rev-vdW-DF2 gives the (110) surface of WGeSi (I4mm) (18.4 Å film) a surface energy γ of 2.19 J/m².
DFT-PBE gives a substitutional phosphorus impurity at the boron site (P_{B}) in anti-NiAs-type rhodium monoboride (1 of 16 replaced) a DOS near EF (about ±0.4 eV) of 0.206 states/eV per atom.
DFT (r2SCAN) predicts that a (010)-oriented surface of SnSi2Ge3 (Imm2) (6.1 Å film with H-terminated surfaces) has a surface energy γ relative to the bulk crystal and gas-phase H2 of 0.234 J/m².
hybrid DFT (HSE06) gives delafossite copper indium oxide (R-3m) a computed smallest valence-to-conduction band gap at the same k-point of 2.410 eV.
DFT (LDA) predicts that a (110)-oriented surface of TiCoNiAl (P4mm) (film thickness 8.3 Å) has a work function φ of 4.60 eV.
DFT (LDA) predicts that ordered Al0.75In0.25P (P-43m) (remark: doubtful: it includes the strain energy of another functional's geometry) has a mixing energy relative to AlP and InP in the F-43m structure of 7.409 meV atom⁻¹.
DFT-PBE gives a (010)-oriented surface of CaV2O6 (calcium metavanadate) (C2/m) (film thickness 3.7 Å) an average nearest-neighbour interatomic distance of 1.762 Å, a slab thickness between the outermost nuclei of 2.497 Å and a minimum nearest-neighbour distance of 1.668 Å.
DFT (r2SCAN) gives Ba3SrZr2O8 (Amm2) a mixing energy relative to Sr2ZrO4 and Ba2ZrO4 in the I4/mmm structure of 7.447 meV atom⁻¹.
PBE+D3 predicts that the neutral nitrogen vacancy (V_{N}) (site 1 of 2) in β-silicon nitride (supercell of 28 atoms, under silicon-rich conditions) (remark: doubtful: it includes the strain energy of another functional's geometry) has a defect formation enthalpy ΔHf of 3.79 eV.
revPBE+D3(BJ) predicts that a (11-20)-oriented surface of CaAl2Ge2 (P-3m1) (film thickness 6.3 Å) has a DOS near EF (about ±0.2 eV) of 0.264 states/eV per atom.
r2SCAN+rVV10 predicts that Sb substituting for Nb in NbWTe4 (P-6m2) (1 in 4) (remark: doubtful: it includes the strain energy of another functional's geometry) has a substitutional energy of 2.81 eV.
PW91 predicts that cubic elpasolite Rb2KVF6 (remark: doubtful) has a DOS near EF (about ±0.4 eV) of 0.384 states/eV per atom and a spin polarisation in the vicinity of the Fermi level of 100 %.
PET-OMat-S (machine-learned potential) predicts that a (010)-oriented surface of Fe4Ni (Fmmm) (film thickness 5.9 Å) has a surface energy γ of 2.38 J/m².
HSEsol predicts that a two-dimensional structure of WSSe has a computed largest Eg near the Fermi energy of 2.436 eV and a computed occupied-unoccupied gap of 2.436 eV.
DFT (LDA) gives Co2NiSi6 (Immm) a DOS near EF (about ±0.2 eV) of 0.217 states/eV per atom.
SevenNet-l3i5 (machine-learned potential) predicts that a substitutional nitrogen impurity at the oxygen site (N_{O}) in ordered Mg0.5Zn0.5O (R-3m) (1 of 14 replaced) has a substitutional energy of 4.40 eV.
RPBE predicts that a neutral Si vacancy (site 1 of 2) in HfTiSi2O8 (I-4m2) (36-atom cell, from the pure elements) (remark: doubtful: it includes the strain energy of another functional's geometry) has a defect formation enthalpy ΔHf of 13.88 eV.
DFT-PBEsol gives a (010)-oriented surface of Sr2CN2Cl2 (C2/m) (film thickness 8.5 Å) an average nearest-neighbour interatomic distance of 2.068 Å, a slab thickness between the outermost nuclei of 6.641 Å and a minimum nearest-neighbour distance of 1.235 Å.
DFT-PBE predicts that BaSrHfTiO6 (Pmm2) has a density of 6.606 g/cm^3, an average nearest-neighbour interatomic distance of 2.123 Å, an a of 5.735 Å, a b of 5.740 Å, a c lattice constant of 4.179 Å and a mean bond length at the Ti site for 6-fold coordination of 2.019 Å.
DFT (LDA) gives a sheet of 1T-Nb2CS2 (P-3m1) (2 layers) a DOS near EF (about ±0.2 eV) of 0.261 states/eV per atom.
HSE03 predicts that SiGe3N4O2 (P1) has a computed band gap Eg of 4.37 eV.
DFT (LDA) gives the (110) surface of MnZn (Pm-3m) (4.2 Å film) (remark: doubtful: it includes the strain energy of another functional's geometry) a surface energy γ of 1.98 J/m².
SevenNet-0 (machine-learned potential) predicts that a (010)-oriented surface of Be3Zn3S4Se2 (Cm) (film thickness 11.2 Å) has a surface energy γ of 0.38 J/m².
PET-OMAD-S (machine-learned potential) gives Nb2CN (P4/mmm) an atomic volume of 10.8 A^3/atom.